1. RbCoBiCl6 (rubidium cobalt bismuth chloride) [P312], ferromagnetic configuration: vdW-DF (remark: doubtful: it relaxed to a cell whose proportions differ from the given one's by over 8%) formation energy -1.37 eV/atom